[PBE+D3(BJ)] CdSn5O6 in Pmm2, No. 25, sheet, layer count 2: cleaving energy = 0.6 J/m^2
[PBE] InGa2N3 in Cm, neutral Ga vacancy (site 1 of 4), 24-atom cell: M_tot per cell = 2.999 μB, highest spin magnetic moment among all atomic sites = 0.837 μB
[HSE06@PBE] LiCl in P63mc, (11-20) surface, 13.7 Å film: electron affinity (EA) = 1.5 eV
[HSE06@PBE] In2AlN3(010) surface in Imm2, No. 44, 15.2 Å slab: ionisation energy = 5.9 eV
[MACE-MPA-0 (machine-learned potential)] Ti3HfCN3 in P4/mmm, No. 123, Ti_Hf× center, pure-element reservoirs, 32-atom supercell: defect formation energy = 0.0 eV
[HSE03] Ga2TeS, sheet: theoretical band gap = 1.5 eV
[optB88-vdW] SnGeSe2S2 in P2/m: formation energy referenced to the P2/m phases of SnGeSe4 and SnGeS4 = 0.366 meV per atom
[PBE+D3(BJ)] Ga2TeSe in R3m, No. 160, sheet, layer count 2: cleaving energy = 0.3 J/m^2
[WC] InGaAl2O6 in Cm, No. 8, V_O× center (next to 2 Al and 1 Ga), pure-element reservoirs, 30-atom supercell (remark: doubtful: it includes the strain energy of another functional's geometry): defect formation energy = 4.5 eV
[PBE] ZrHfO4 in I-4m2, No. 119: theoretical Eg (direct) = 4.252 eV
[r2SCAN] VMoC in Cm, No. 8, Nb_V center, 25% Nb-doped, under +1% (11-20) epitaxial strain: density of states N(E) averaged over approximately EF ± 0.4 eV = 0.475 states/eV per atom
[PET-OMat-S (machine-learned potential)] Ga2PSb in R3m, No. 160, Sb_P× center, pure-element reservoirs, 28-atom supercell: defect formation energy = 0.3 eV
[BLYP] Pb4SnS2Te3(11-20) surface in R-3m, No. 166, 8.8 Å slab: ionisation energy = 4.4 eV
[PBEsol] Ba2LaNbO6 in C2/m, No. 12, Ti_La center, 1 out of 4 (remark: doubtful: the moment doesn't fit the electron count, so bands are partly filled on this k-mesh): M_tot per cell = 0.778 μB, highest spin magnetic moment among all atomic sites = 0.345 μB
[PBE] InGaPAs(11-20) surface in P3m1, No. 156, 8.3 Å slab: electron affinity (EA) = 3.9 eV
[PBEsol] Ge3SSeTe in P3m1, No. 156: E_form = -0.2 eV per atom
[HSE06@PBE] alpha-quartz GeO2(0001) surface, 5.6 Å slab: theoretical Eg (direct) = 4.069 eV; vs lab value: bulk GeO2 (hexagonal, quartz type, P3121): band gap 6.6 eV
[LDA] HfTi3O8 in C222, No. 21, N_O center (site 2 of 3), 1 out of 24 (remark: doubtful): M_tot per cell = 1 μB
[PBEsol] cubic CdSe(110) surface in F-43m, No. 216, 12.9 Å slab: ionisation energy = 5.7 eV; vs lab value: CdSe (phase not stated): ionisation energy 6.62 eV (single crystal, (110) face, 1x1 surface)
[PBEsol] FeB-type YPt(010) surface in Pnma, No. 62, 9.0 Å slab: average nearest-neighbor distance ⟨dNN⟩ = 2.818 Å, z_max − z_min of the slab's atomic positions = 6.498 Å, shortest interatomic distance = 2.805 Å
[PET-OMAD-S (machine-learned potential)] AgCuAl2 in Cm, No. 8: polycrystalline shear modulus in the Voigt-Reuss-Hill approximation = 37.10 GPa, VRH Young's modulus = 99.49 GPa, Poisson's ratio (Voigt–Reuss–Hill average) = 0.341, vL (polycrystal) = 4.912 km s⁻¹, polycrystalline transverse sound velocity = 2.414 km s⁻¹, Debye temperature from elastic constants = 329.5 K
[LDA] TaNbAsP in Imm2, (010) surface, 6.8 Å film (remark: doubtful): density of states N(E) averaged over approximately EF ± 0.2 eV = 0.473 states/eV per atom
[PBEsol] B2 NiAl(110) surface, 16.2 Å slab: density of states N(E) averaged over approximately EF ± 0.2 eV = 0.485 states/eV per atom
[PET-OMat-S (machine-learned potential)] ZrRe2 in P63/mmc: E_form = -0.4 eV per atom